Calculated properties

formula  space group  system  method  remark  formation enthalpy [eV]
Zr<sub>4</sub>GaSi  I422  neutral native zirconium interstitial (Zr<sub>i</sub>), pure-element reservoirs, 24-atom supercell  SG4  doubtful: it includes the strain energy of another functional's geometry  4.4
PbSn2Te3  Immm  neutral Pb vacancy, 30-atom cell, from the pure elements  rMS-RPBEl  doubtful: it includes the strain energy of another functional's geometry  0.6